Computed values

| formula | symmetry | system | theory | remark | result |
|---|---|---|---|---|---|
| β-Si<sub>3</sub>N<sub>4</sub>(0001) terminated with 6.0 NH<sub>2</sub> and 6.0 NH groups per nm² | - | reaction N-GaEt2* + NH3 → N-GaEt(NH2)* + C2H6 (co-reactant's ligand exchange; following N-H* + GaEt3 → N-GaEt2* + C2H6; the grafted Ga is bonded to one N and one NH2 of the surface), 1.50 nm² slab cell | HSE06-D3(BJ)//r2SCAN+rVV10 | r2SCAN+rVV10 missed its lab check on barriers | activation barrier from the adsorbed state 1.61 eV; ΔE‡ measured from the infinitely separated reactants 1.16 eV; ΔE‡_rev (referenced to an intermediate) 2.49 eV |
| (2×1)-reconstructed Si(100) surface with each dimer atom capped by a single H | - | band of the Si-H stretch of SiH bonded to three Si (one mode per cell) at the reacting site before the step Si-H* + Si(nPr)(OMe)3 → Si-Si(nPr)(OMe)2* + MeOH, lateral cell size 1.2 nm² | r2SCAN+rVV10 | not checked against measurements; this method's intensities are noisy on Si and Ge, and weak ones by twofold or more | absolute IR intensity A per cell (E-field perpendicular to the surface) 17 km/mol |
| aluminum nitride | - | point defect N<sub>Al</sub>, charge -1, spin 1/2, about Cs symmetry, nucleus: Al with 4 N at 1.86 to 1.90 Å, 5.4 Å from the atom with the most spin, mean of 2 alike | HSE06 hybrid DFT | - | ²⁷Al C<sub>Q</sub> 2.15 MHz; asymmetry parameter η 0.77; spin-up minus spin-down electron count in the atom's Voronoi cell 0.001 electrons |
| monoclinic BaIr<sub>2</sub>Si<sub>2</sub> | P2<sub>1</sub>/c, No. 14 | structure optimized with r2SCAN, axes chosen so that a > c > b | HSE06 + Boltzmann transport with a constant mean free path | the same calculation in r2SCAN missed its lab check; so anisotropic that a polycrystal's value can lie far from the mean | apparent carrier density 1/(e·abs(⟨R<sub>H</sub>⟩)) at 295 K 1.69 ×10²² cm⁻³; μ<sub>H</sub>(295 K) per nm of mean free path 0.999 cm2/V·s |
| clean (110) facet of Mo | - | reaction MoOF4 → MoOF3* + F* at a full inhibitor layer of acetylacetone (enol) (bound by Hacac → C5H7O2* + ½ H2; 3.3 per nm²), less one molecule per cell,, supercell area 1.54 nm², p<sub>gas</sub> = 10 Pa | transition-state theory on r2SCAN+rVV10 | not checked against measurements; an upper limit; with estimated vibrations | lg(r<sub>net</sub> / s⁻¹) per site, competing pathways excluded, T = 250 °C 4.2; lg(r<sub>net</sub> / s⁻¹) per site, competing pathways excluded, T = 400 °C 4.2; lg(r<sub>net</sub> / s⁻¹) per site, competing pathways excluded, T = 550 °C 4.1 |
| amorphous phase of In-Ga-Zn-O with 5:1:3 cation stoichiometry | - | O atom (bonded to 4 In; 3.57 Å from the defect) at interstitial H (charge +1; as a hydroxyl; nearest metals Zn at 2.3 Å, Zn at 2.6 Å, In at 2.6 Å, In at 2.6 Å and Ga at 2.8 Å) | r2SCAN meta-GGA | not checked against measurements; a learned potential made the glass; without the cell's charged background, about 0.2 eV higher per unit of positive charge; with the core hole its sign may differ | O 1s binding energy shift in the initial-state approximation, relative to the O mean in the pristine film 0.53 eV; O 1s binding energy shift without final-state effects, relative to the same atom in the absence of the defect 0.01 eV |
| Si dangling bond (backed by two Si and one O) near the interface of SiO2 on Si(001) under 1.5% biaxial compression | - | distance from interface 2 into the Si: 0.8 Å | TASK | one site in one model; one charge is only metastable; the same calculation in HSE06 failed its lab check | E<sub>t</sub> − E<sub>v</sub> (0/-1), Si 1.08 eV |
| TaI<sub>5</sub>(g) + 13/2 SiH<sub>3</sub>Cl(g) → TaSi<sub>2</sub>(s) + 5/4 SiI<sub>4</sub>(g) + 13/4 SiH<sub>2</sub>Cl<sub>2</sub>(g) + 13/2 H<sub>2</sub>(g) | - | - | RPBE//rev-vdW-DF2 | this method missed its lab check, putting depositions too far uphill | ΔE<sub>rxn</sub> (electronic) -1.29 eV; ΔG at 200 °C with each gas at 1 bar -3.00 eV; ΔG at 300 °C with each gas at 1 bar -3.32 eV; ΔG at 400 °C with each gas at 1 bar -3.64 eV |
| cubic niobium metal | Im-3m, No. 229 | free-standing (100) slab, 1.83 nm thick,, 11-monolayer film, J ∥ [011], 300 K | r2SCAN meta-GGA | not checked against measurements | conductance per unit width in the ballistic limit 26.8 G₀/nm; conductance per unit cross-section in the ballistic limit 1.14 ×10¹⁵ S/m²; conductance per unit cross section relative to bulk in the ballistic limit 0.615; conductivity ratio σ/σ<sub>bulk</sub> assuming equal, constant relaxation times 0.519 |
| beta-gallium(III) oxide | - | point defect Cl<sub>i</sub> | r2SCAN with HSE06 band edges | a lower state may be missing; the host's gap may be too narrow | ε(+1/-1) − E<sub>v</sub> 2.79 eV; E<sub>c</sub> − ε(+1/-1) 1.40 eV |
| (0001) surface of GaN with hydrogen coverage outside the reaction site and a single aluminum atom in the nearest like top-layer position not bonded to that site | - | reaction CH3* + H* → CH4(g) (recombinative desorption) at two neighbouring top atoms (Ga-CH3 and Ga-H), three-quarters of the surface atoms H-terminated, A = 1.05 nm² per cell | RPBE//r2SCAN+rVV10 | r2SCAN+rVV10 missed its lab check on barriers | activation energy 2.35 eV; activation energy of the reverse reaction starting from the adsorbed products 0.69 eV |
| cubic zinc telluride | F-43m, No. 216 | 90-degree Shockley partial, Burgers vector b = 1/6⟨112⟩, ξ = ⟨110⟩, glide on (111), lowest-energy core configuration among those tried, dipole supercell, d<sub>core</sub>–core = 20 Å | HSE06 on r2SCAN geometries | this method missed its lab check; the cell has little or no gap, so it may not be converged; bands overlap or are partly filled | highest occupied level relative to the bulk VBM, over both cores (bulk band gap 2.24 eV) 0.83 eV; energy of the lowest empty state with respect to the top of the bulk valence band, taken over both cores, at a bulk energy gap of 2.24 eV 0.83 eV |
| amorphous phase of In-Ga-Zn-O with 2:1:3 cation stoichiometry | - | Zn atom (bonded to 4 O; 2.32 Å from the defect) at an O vacancy holding one H (charge -1; as H on metal; the missing O was bonded to 2 In and 2 Zn; nearest metals Zn at 1.9 Å, In at 1.9 Å, Zn at 2.3 Å, In at 2.6 Å and Zn at 3.7 Å) | HSE06 on r2SCAN geometries | such values missed their lab check; a learned potential made the glass; it may ionize in a larger cell; metals trap two of the electrons, and in HSE06 such forms are almost never as stable as charge +1 | ⁶⁷Zn quadrupole coupling constant (C_Q) -14.4 MHz |
| bixbyite indium(III) oxide | Ia-3, No. 206 | point defect Al<sub>In</sub>, charge +1, spin 1/2, on the In site with 6 O at a mean 2.19 Å, about C2 symmetry, nucleus: In with 6 O at 2.12 to 2.34 Å, 2.34 Å from the atom with the most spin, mean of 2 alike | DD-PBE0 on HSE06 geometries | the isotropic part lacks core polarization | A<sub>iso</sub>(¹¹⁵In) -34.9 MHz; axial component of the ¹¹⁵In hyperfine tensor, (A∥ − a<sub>iso</sub>)/2 -1.45 MHz |
| isolated neutral Kr–Nb atom pair | - | for the lowest-energy unrestricted determinant found | scalar-relativistic r2SCAN | - | ⟨S²⟩(R = 0.3 Å) 3.77; ⟨S²⟩(R = 0.35 Å) 0.76; ⟨S²⟩(R = 0.4 Å) 0.76; ⟨S²⟩(R = 0.45 Å) 0.75; ⟨S²⟩(R = 0.5 Å) 3.75; ⟨S²⟩(R = 0.6 Å) 3.75 |
| cleavage of the Si–N bond of the silicon nitride cluster model Si(OH)<sub>3</sub>-NHSiH<sub>3</sub> by HCl in aqueous solution | - | microsolvated by 3 additional H2O, c(preassociated etchant) = 1 mol/L, associative path | PBE0-D3(BJ)/SMD//B3LYP-D4 | this method missed its lab check; the change with temperature is unreliable; ωB97M-V's Si-N barriers are far below those from measured etch rates | log10 of the reaction rate per bond in 1/s from the Eyring equation at 80 °C with the preassociated etchant complex at 1 M 4.2 |